DFT results

PBE gives a neutral O vacancy (3-fold site) in β-Mn2V2O7 (C2/m) (33-atom cell) a net spin magnetization integrated over the cell of 32 Bohr magnetons and a largest atomic spin magnetic moment of 3.794 Bohr magnetons.

LDA gives Fe(W) (next to 6 Se) in ordered WS0.5Se1.5 (#156) (dopant: Fe, 25%) (remark: doubtful: the moment doesn't fit the electron count, so bands are partly filled on this k-mesh) a net spin magnetization integrated over the cell of 1.433 Bohr magnetons and a largest atomic spin magnetic moment of 1.417 Bohr magnetons.